Simulation summary

Compound  Space group  Case  Functional  Remark  Total energy with respect to the P21/m configuration with 0% unlike-atom pairs [meV per atom]
monoclinic HgCdCl2Br2  P2_1/m  P21/m-type order, 67% pairs of dissimilar atoms  HSEsol  doubtful: it includes the strain energy of another functional's geometry  0.450